α-germanium(II) telluride, Pb(Ge) center; HSE (remark: this method missed its lab check); stable dopant charge state q (the only one) 0.00 e